DFT results

YSbS$_{3}$ (P2$_{1}$/m) by r2SCAN+D4 -> formation energy from the elements -1.3 eV per atom
ZnPt$_{3}$O$_{6}$ (Cmmm), temperature: 300 by PBEsol -> c-axis lattice thermal conductivity at 300 K (BTE, PBEsol) 29.93 W m⁻¹ K⁻¹